With r2SCAN+D3(BJ), we obtain for the Va_Bi[0] defect (site 1 of 2) in BaBi4O6Cl2 (I4/mmm, no. 139) (26-atom cell) a density of states within about 0.4 eV of the Fermi level of 0.684 states/eV per atom.

With OFR2, we obtain for the Sn_Al defect (site 3 of 4) in Ti3Al7 (P-1, no. 2) (1 in 21) a density of states within about 0.4 eV of the Fermi level of 0.475 states/eV per atom.

With DFT-r2SCAN, we obtain for the N_C defect (next to 3 Nb and 3 V) in TaNb4VC3 (P3m1, no. 156) (1 in 12) a density of states within about 0.4 eV of the Fermi level of 0.404 states/eV per atom.

With DFT-PBEsol, we obtain for the Zr_Ti defect (3-fold site) in Hf2Ti3N4 (P-3m1, no. 164) (1 in 12) a density of states within about 0.4 eV of the Fermi level of 0.494 states/eV per atom.

With DFT-r2SCAN, we obtain for Rh3Pt4Pd (C2/m, no. 12) a density of states within about 0.4 eV of the Fermi level of 1.549 states/eV per atom.

Calculations on Hf3Ti2C2N3 (R-3m, no. 166) with r2SCAN+SOC yield a density of states within about 0.4 eV of the Fermi level of 0.291 states/eV per atom.

Calculations on ScHf2ZrN4 (P2/m) with DFT (LDA) yield a density of states within about 0.4 eV of the Fermi level of 0.291 states/eV per atom.

With r2SCAN-L, we obtain for AgPd5Al (P1) a density of states within about 0.4 eV of the Fermi level of 0.646 states/eV per atom.

Calculations on the Y_i[0] defect in Y5Au2Sb (I4/mcm, no. 140) (32-atom cell) with DFT-PBEsol yield a density of states within about 0.4 eV of the Fermi level of 0.882 states/eV per atom.

With DFT (LDA), we obtain for PdRu6 (C2/m, no. 12) a density of states within about 0.4 eV of the Fermi level of 1.106 states/eV per atom.

With vdW-DF-C09, we obtain for Ba4GaGe7 (P-6m2) a density of states within about 0.4 eV of the Fermi level of 0.534 states/eV per atom.

Calculations on NiAu2Zn (P4/mmm, no. 123) with HSE12s (remark: doubtful) yield a density of states within about 0.4 eV of the Fermi level of 0.229 states/eV per atom.

Calculations on the S_N defect in Sc3SnCN (P-3m1, no. 164) (1 in 6) with DFT-r2SCAN yield a density of states within about 0.4 eV of the Fermi level of 0.354 states/eV per atom.

With r2SCAN+SOC, we obtain for La2IrRhAu (Pm, no. 6) a density of states within about 0.4 eV of the Fermi level of 0.586 states/eV per atom.

With rVV10, we obtain for the Br_I defect in Ti2Cl3I3 (P-62m, no. 189) (1 in 9) a density of states within about 0.4 eV of the Fermi level of 0.837 states/eV per atom.

Calculations on In substituting for Au in A15 V3Au (Pm-3n) (1 in 8) with MS-PBEl yield a density of states within about 0.4 eV of the Fermi level of 1.284 states/eV per atom.

Calculations on LiCd3Ti4Al4Ga4 (Fmm2) with HISS yield a density of states within about 0.4 eV of the Fermi level of 0.269 states/eV per atom and an energy of mixing from CdTiAlGa and LiTiAlGa in the Pmm2 structure of 7.023 meV/atom.

Calculations on the Pd_Si defect in Fe2Si (P-3m1, no. 164) (1 in 12) with DFT (LDA) yield a density of states within about 0.4 eV of the Fermi level of 0.882 states/eV per atom, a spin polarisation near the Fermi level of 7.65 %, a net spin moment of the cell of 24.97 μB and a largest spin moment on one atom of 2.399 μB.

Calculations on the Zn_Mn defect (next to 6 Al and 6 Mn) in γ2-Mn5Al8 (R3m, no. 160) (1 in 10) with DFT-r2SCAN yield a density of states within about 0.4 eV of the Fermi level of 0.486 states/eV per atom, a spin polarisation near the Fermi level of -24.14 %, a net spin moment of the cell of 26.21 μB and a largest spin moment on one atom of 3.379 μB.

Calculations on the Y_Hf defect in HfZrZn4 (F-43m, no. 216) (1 in 4) with DFT-HSE06 yield a density of states within about 0.4 eV of the Fermi level of 0.745 states/eV per atom.

With HISS, we obtain for the Va_Ni[0] defect in Mg2Ni3In (P63/mmc, no. 194) (36-atom cell) a density of states within about 0.4 eV of the Fermi level of 0.375 states/eV per atom.

With DFT-PBEsol, we obtain for La4NP2Bi (Cmcm, no. 63) (remark: doubtful: it relaxed to a cell whose proportions differ from the given one's by over 8%) a density of states within about 0.4 eV of the Fermi level of 0.247 states/eV per atom.

With DFT-HSE06, we obtain for Ni substituting for Nb in L12 NbRu3 (Pm-3m) (1 in 8) a density of states within about 0.4 eV of the Fermi level of 0.801 states/eV per atom.

With HSEsol, we obtain for the Sn_Pb defect in La2Pd2Pb (P4/mbm, no. 127) (1 in 6) a density of states within about 0.4 eV of the Fermi level of 0.472 states/eV per atom.